Calculations on TiSnTe4 (P3m1) (+1.5% biaxial strain in the (0001) plane, other dimensions held) with rVV10 yield an electronic DOS in a window of about ±0.2 eV centered on the Fermi energy of 0.683 states/eV per atom, an elastic strain energy of 3.676 meV/atom and an average in-plane normal stress (+ tensile, − compressive) of 1.208 GPa.
Calculations on monoclinic As2InP2Sb3 (Cm, no. 8) (same cell size and shape as InGa3P2As2) with GGA-PBEsol yield an electronic DOS in a window of about ±0.2 eV centered on the Fermi energy of 0.386 states/eV per atom.
Calculations on hexagonal titanium bismuth sulfide (TiBiS2) (P-6m2, no. 187) (same cell size and shape as TiBiSe2) with GGA-PBEsol yield an electronic DOS in a window of about ±0.2 eV centered on the Fermi energy of 0.553 states/eV per atom, a Fermi-surface average of v_F of 4.633 10⁵ m/s, a spin polarization around the Fermi energy of 2.06 % and a maximum site-projected spin moment of 0.506 μ_B.
Calculations on MgCd4O5 (I4/m) with LDA yield an electronic DOS in a window of about ±0.2 eV centered on the Fermi energy of 0.134 states/eV per atom.
Calculations on CdSnZn2Te4 (C2/m) with HISS yield an electronic DOS in a window of about ±0.2 eV centered on the Fermi energy of 0.106 states/eV per atom.
With LDA, we obtain for rhombohedral platinum (R-3m, no. 166) an electronic DOS in a window of about ±0.2 eV centered on the Fermi energy of 1.815 states/eV per atom and a Fermi-surface average of v_F of 3.503 10⁵ m/s.
Calculations on orthorhombic Sb2Sc3Se (Immm, no. 71) with r²SCAN+SOC yield an electronic DOS in a window of about ±0.2 eV centered on the Fermi energy of 0.371 states/eV per atom.
With r²SCAN-L, we obtain for hexagonal ruthenium germanide (RuGe) (P6/mmm, no. 191) (same cell size and shape as FeGe) an electronic DOS in a window of about ±0.2 eV centered on the Fermi energy of 0.985 states/eV per atom, a spin polarization around the Fermi energy of -21.54 % and a maximum site-projected spin moment of 0.474 μ_B.
Calculations on tetragonal Ca-Zr-Ir compound CaZrIr2 (P4/mmm, no. 123) (biaxial ε_∥ = -4.5%, (001) plane) with r²SCAN+SOC (remark: doubtful) yield an electronic DOS in a window of about ±0.2 eV centered on the Fermi energy of 0.347 states/eV per atom and a Fermi-surface average of v_F of 7.266 10⁵ m/s.
Calculations on tetragonal Sr-Cu-Sn compound SrCuSn (P4/nmm, no. 129) with WC yield an electronic DOS in a window of about ±0.2 eV centered on the Fermi energy of 0.542 states/eV per atom.
Calculations on BaLaPt4 (F-43m) (on the lattice of CaLaPt4) with GGA-PBEsol yield an electronic DOS in a window of about ±0.2 eV centered on the Fermi energy of 0.619 states/eV per atom, an isotropically averaged Drude plasma energy of 4.198 eV and an orientation-averaged ρλ product of 11.91 10⁻¹⁶ Ω m².
With rev-vdW-DF2, we obtain for NbMoS3Se (P3m1) (-0.75% uniaxial strain along [11-20]) an electronic DOS in a window of about ±0.2 eV centered on the Fermi energy of 0.499 states/eV per atom, an elastic strain energy of 0.555 meV/atom and a uniaxial stress (tension positive) of -1.273 GPa.
Calculations on orthorhombic Mg-Zr-Ta compound MgZr2Ta (Cmmm, no. 65) with HSE12s (remark: doubtful: it relaxed to a cell whose proportions differ from the given one's by over 8%) yield an electronic DOS in a window of about ±0.2 eV centered on the Fermi energy of 0.625 states/eV per atom and a Fermi-surface average of v_F of 3.625 10⁵ m/s.
With GGA-PBEsol, we obtain for TaFe2Ni (P4/mmm) (at 2.5 GPa) an electronic DOS in a window of about ±0.2 eV centered on the Fermi energy of 0.830 states/eV per atom, a Fermi-surface average of v_F of 3.024 10⁵ m/s, a spin polarization around the Fermi energy of -37.60 % and a maximum site-projected spin moment of 1.455 μ_B.
Calculations on tetragonal Mg-Sc-Al compound Mg3Sc4Al (P4/mmm, no. 123) with GGA-PBEsol yield an electronic DOS in a window of about ±0.2 eV centered on the Fermi energy of 0.984 states/eV per atom, a G_H of 32.58 GPa, a Young's modulus E in the Hill approximation of 82.16 GPa, a C11 of 76.07 GPa, a C12 of 46.04 GPa and a C13 of 50.82 GPa.
With r²SCAN, we obtain for HfSn3Zr4C2 (Fmmm) an electronic DOS in a window of about ±0.2 eV centered on the Fermi energy of 0.718 states/eV per atom.
Calculations on tetragonal Sc-Ni-Hg compound Sc3Ni2Hg (P4/mmm, no. 123) (same cell size and shape as Sc3Ni2Zn) with r²SCAN yield an electronic DOS in a window of about ±0.2 eV centered on the Fermi energy of 0.656 states/eV per atom.
Calculations on Zr4In2BO (P-3m1) with LDA yield an electronic DOS in a window of about ±0.2 eV centered on the Fermi energy of 0.501 states/eV per atom.
Calculations on YbOCl (R-3m) (at 2 GPa) with r²SCAN+D3(BJ) yield an electronic DOS in a window of about ±0.2 eV centered on the Fermi energy of 3.187 states/eV per atom.
Calculations on tetragonal lanthanum rhodium germanide (LaRhGe) (P4/nmm, no. 129) with r²SCAN yield an electronic DOS in a window of about ±0.2 eV centered on the Fermi energy of 0.756 states/eV per atom, an isotropically averaged Drude plasma energy of 2.056 eV, an in-plane Drude plasma frequency of 2.099 eV, a free-carrier plasma energy in the c direction of 1.970 eV, an orientation-averaged ρλ product of 34.43 10⁻¹⁶ Ω m² and a ρλ perpendicular to the c-axis of 31.68 10⁻¹⁶ Ω m².
Calculations on tetragonal Nb-Ru-Mo compound Nb2RuMo2 (I4/mmm, no. 139) with OFR2 yield an electronic DOS in a window of about ±0.2 eV centered on the Fermi energy of 0.783 states/eV per atom.
Calculations on rhombohedral AsCdSbSn (R3m, no. 160) (uniaxially strained by +1.5% along [0001]) with GGA-PBEsol yield an electronic DOS in a window of about ±0.2 eV centered on the Fermi energy of 0.089 states/eV per atom, an elastic strain energy of 1.388 meV/atom and a uniaxial stress (tension positive) of 0.945 GPa.
Calculations on tetragonal Ti-Ir compound Ti5Ir3 (P4/mmm, no. 123) with SCAN+rVV10 yield an electronic DOS in a window of about ±0.2 eV centered on the Fermi energy of 0.579 states/eV per atom.
Calculations on tetragonal La-Y-Ag-Al compound LaYAgAl (P4mm, no. 99) with LDA yield an electronic DOS in a window of about ±0.2 eV centered on the Fermi energy of 0.764 states/eV per atom and a Fermi-surface average of v_F of 3.034 10⁵ m/s.
Calculations on ScPd2Mg2 (P-3m1) (on the lattice of ScPd2In2) with HSE yield an electronic DOS in a window of about ±0.2 eV centered on the Fermi energy of 0.457 states/eV per atom.
With GGA-PBEsol, we obtain for tetragonal Ca4FeN2NiPt2 (I4/mmm, no. 139) (biaxial ε_∥ = +0.8%, (001) plane) an electronic DOS in a window of about ±0.2 eV centered on the Fermi energy of 0.372 states/eV per atom, a spin polarization around the Fermi energy of -12.86 %, a maximum site-projected spin moment of 1.266 μ_B, an elastic strain energy of 1.165 meV/atom and an average in-plane normal stress (+ tensile, − compressive) of 1.355 GPa.
With optB88-vdW, we obtain for rhombohedral InSSeZr (R3m, no. 160) an electronic DOS in a window of about ±0.2 eV centered on the Fermi energy of 0.506 states/eV per atom and a Fermi-surface average of v_F of 4.295 10⁵ m/s.
Calculations on MoNi2 (P6/mmm) with LDA yield an electronic DOS in a window of about ±0.2 eV centered on the Fermi energy of 0.847 states/eV per atom and a Fermi-surface average of v_F of 4.107 10⁵ m/s.
Calculations on hexagonal NbS2Se2Sn (P-6m2, no. 187) (pressurized to 1.5 GPa) with r²SCAN+D3(BJ) yield an electronic DOS in a window of about ±0.2 eV centered on the Fermi energy of 0.581 states/eV per atom.
Calculations on rhombohedral Sc-Pd-In compound Sc2Pd3In2 (R-3m, no. 166) with r²SCAN yield an electronic DOS in a window of about ±0.2 eV centered on the Fermi energy of 0.378 states/eV per atom.
With GGA-PBEsol, we obtain for RuB2 (Pmmn) an electronic DOS in a window of about ±0.2 eV centered on the Fermi energy of 0.215 states/eV per atom.
With LAK, we obtain for trigonal tantalum palladium phosphide (TaPd2P2) (P-3m1, no. 164) (same cell size and shape as ZrPd2P2) an electronic DOS in a window of about ±0.2 eV centered on the Fermi energy of 0.492 states/eV per atom.